First-principles data

Q: What does WC give for the (001) face of AlWTi [Fmm2] (thickness t = 7.0 Å) (remark: doubtful: it includes the strain energy of another functional's geometry)?
A: The surface energy is 2.4 J/m2.